DFT results

At the r²SCAN+rVV10 shifted to the HSE06 gap level, C18H6Ca3O12 (space group R-3, rhombohedral) shows a long-wavelength refractive index of 1.78, an optical dielectric constant of 3.15, a n(589 nm) of 1.82, a long-wavelength birefringence of 0.392, a birefringence Δn at 589 nm of 0.444 and an Abbe number of 22.
At the r²SCAN+rVV10 shifted to the HSE06 gap level, Ba3SnS4 (space group Pm-3m) shows a long-wavelength refractive index of 2.73, an optical dielectric constant of 7.45, a n(589 nm) of 3.48, a photon energy at which the direct absorption coefficient reaches 1 μm⁻¹ of 1.43 eV, a theoretical absorption edge offset above E_g of 0.03 eV and a photon energy at which the direct absorption coefficient reaches 10 μm⁻¹ of 1.99 eV.
According to r²SCAN shifted to the HSE06 gap, CsAcZnO3 (space group P21/m, monoclinic) has a long-wavelength refractive index of 1.80, an optical dielectric constant of 3.25, a n(589 nm) of 1.84, a long-wavelength birefringence of 0.078, a birefringence Δn at 589 nm of 0.086 and an Abbe number of 30.
At the r²SCAN shifted to the HSE06 gap level, LiCa2MnH6 (space group Fm-3m, cubic) shows a long-wavelength refractive index of 2.12, an optical dielectric constant of 4.49, a n(589 nm) of 2.19, an Abbe number of 21, a photon energy at which the direct absorption coefficient reaches 1 μm⁻¹ of 3.84 eV and a theoretical absorption edge offset above E_g of 0.27 eV.
According to r²SCAN shifted to the HSE06 gap, PuCuSbH (space group P3m1, trigonal) has a long-wavelength refractive index of 4.42, an optical dielectric constant of 19.6, a n(589 nm) of 3.86, a long-wavelength birefringence of 0.483, a birefringence Δn at 589 nm of 0.629 and a photon energy at which the direct absorption coefficient reaches 1 μm⁻¹ of 1.02 eV.
At the r²SCAN shifted to the HSE06 gap level, KMnAlH6 (space group P-6m2, hexagonal) shows a long-wavelength refractive index of 2.04, an optical dielectric constant of 4.17, a n(589 nm) of 2.21, a long-wavelength birefringence of 0.343, a birefringence Δn at 589 nm of 0.549 and a photon energy at which the direct absorption coefficient reaches 1 μm⁻¹ of 2.55 eV.
According to r²SCAN shifted to the HSE06 gap, Zn(HSeO3)2 (space group P21/c, monoclinic) has a long-wavelength refractive index of 1.80, an optical dielectric constant of 3.25, a n(589 nm) of 1.83, a long-wavelength birefringence of 0.092, a birefringence Δn at 589 nm of 0.101 and an Abbe number of 42.
At the r²SCAN+rVV10 shifted to the HSE06 gap level, SrBiBSe4 (space group C2/m, monoclinic) shows a long-wavelength refractive index of 2.80, an optical dielectric constant of 7.86, a n(589 nm) of 3.27, a long-wavelength birefringence of 0.512, a birefringence Δn at 589 nm of 0.996 and a photon energy at which the direct absorption coefficient reaches 1 μm⁻¹ of 2.26 eV.
According to r²SCAN shifted to the HSE06 gap, Li3NpS3 (space group R-3, rhombohedral) has a long-wavelength refractive index of 2.18, an optical dielectric constant of 4.77, a n(589 nm) of 2.34, a long-wavelength birefringence of 0.088, a birefringence Δn at 589 nm of 0.192 and a photon energy at which the direct absorption coefficient reaches 1 μm⁻¹ of 2.62 eV.
At the r²SCAN shifted to the HSE06 gap level, La3O2F5 (space group Pnma, orthorhombic) shows a long-wavelength refractive index of 1.72, an optical dielectric constant of 2.96, a n(589 nm) of 1.74, a long-wavelength birefringence of 0.021, a birefringence Δn at 589 nm of 0.023 and an Abbe number of 61.
According to r²SCAN shifted to the HSE06 gap, Cs2HgPb (space group Cmcm, orthorhombic) has a long-wavelength refractive index of 3.53, an optical dielectric constant of 12.5, a n(589 nm) of 2.33, a long-wavelength birefringence of 0.916, a birefringence Δn at 589 nm of 0.606 and a photon energy at which the direct absorption coefficient reaches 1 μm⁻¹ of 0.75 eV.
At the r²SCAN+rVV10 shifted to the HSE06 gap level, C5H9NO4 (space group Ibam, orthorhombic) shows a long-wavelength refractive index of 1.61, an optical dielectric constant of 2.61, a n(589 nm) of 1.64, a long-wavelength birefringence of 0.262, a birefringence Δn at 589 nm of 0.294 and an Abbe number of 35.
At the r²SCAN+rVV10 shifted to the HSE06 gap level, Na2PdIBr6 (space group P1, triclinic) shows a long-wavelength refractive index of 2.40, an optical dielectric constant of 5.78, a n(589 nm) of 2.79, a long-wavelength birefringence of 0.486, a birefringence Δn at 589 nm of 0.770 and a photon energy at which the direct absorption coefficient reaches 1 μm⁻¹ of 1.50 eV.
At the r²SCAN shifted to the HSE06 gap level, Ca4Hf4O11 (space group Pm, monoclinic) shows a long-wavelength refractive index of 2.20, an optical dielectric constant of 4.83, a n(589 nm) of 2.41, a long-wavelength birefringence of 0.053, a birefringence Δn at 589 nm of 0.188 and a photon energy at which the direct absorption coefficient reaches 1 μm⁻¹ of 1.55 eV.
At the r²SCAN+rVV10 shifted to the HSE06 gap level, C11H11ClN2O2S (space group P-1, triclinic) shows a long-wavelength refractive index of 1.82, an optical dielectric constant of 3.31, a n(589 nm) of 1.88, a long-wavelength birefringence of 0.391, a birefringence Δn at 589 nm of 0.457 and an Abbe number of 18.
According to r²SCAN shifted to the HSE06 gap, Li2NpF8 (space group I4/mmm, tetragonal) has a long-wavelength refractive index of 1.69, an optical dielectric constant of 2.87, a n(589 nm) of 1.73, a long-wavelength birefringence of 0.065, a birefringence Δn at 589 nm of 0.075 and an Abbe number of 25.